Computed values

AM05 predicts that tetragonal MoPtNi2 (I-4m2) has a calculated band gap E_g of 0.00 eV.